Calculated properties

Task: estimate the DFT (PBEsol) result for Ag₃AsO₃ (R3c).
Answer: mean atomic volume 14 Å³ per atom

Task: estimate the HSE06 hybrid DFT result for HfNa₂Cs₂Se₄ (C222) (using the Cs₂Ag₂HfSe₄ cell parameters).
Answer: calculated band-gap energy 3.4 eV

Q: What does r2SCAN meta-GGA give for Bi₄Zn₅Sr (P3̄m1)?
A: The mean atomic volume is 27 Å³ per atom.

Task: estimate the rev-vdW-DF2 result for VOBr2 (Immm) (spins alternating (001) planes).
Answer: near-Fermi-level density of states (DOS, window half-width ≈ 0.4 eV) 0.362 states/eV per atom, maximum atom-resolved spin moment 1.065 μB and relative energy vs. FM start 2.28 meV per V atom